Computed values

BEEF-vdW predicts that the (101) surface of Zn2SiO4 (I-42m) (4.0 Å film) has a surface energy per unit area of 0.71 J m⁻².
MS-B86bl gives MgAl₂B₆(101̄0) surface (P6/mmm) (9.1 Å thick film) (remark: doubtful: it includes the strain energy of another functional's geometry) a surface energy per unit area of 2.76 J m⁻².
PET-OMat-S (machine-learned potential) predicts that the (001) surface of AgNiO2 (C2/c) (9.9 Å film) has a surface energy per unit area of 0.55 J m⁻².
r2SCAN+rVV10 gives LaRh₂B₂N(100) surface (I4/mmm) (3.9 Å thick film) a surface energy per unit area of 2.17 J m⁻².
PBEsol predicts that AgBi₂S₃Cl(010) surface (P2₁/m) (7.9 Å thick film) has a surface energy per unit area of 0.40 J m⁻².
r2SCAN predicts that ordered LaP₀.₂Sb₀.₈(100) surface (I4/mmm) (9.0 Å thick film) has a surface energy per unit area of 0.97 J m⁻².
HSE06 predicts that the (010) surface of Hf2Ti3Ge4 (P21/c) (6.8 Å film) (remark: doubtful: it includes the strain energy of another functional's geometry) has a surface energy per unit area of 2.25 J m⁻².
optB86b-vdW gives LaNiCuAl₂(100) surface (P4/nmm) (10.6 Å thick film) (remark: doubtful: it includes the strain energy of another functional's geometry) a surface energy per unit area of 1.46 J m⁻².